Simulation summary

ordered In0.25Al0.75As0.25P0.75 (Cm, No. 8)
functional: PET-OMAD-S (machine-learned potential)
cell volume per atom: 22.1 Å³/atom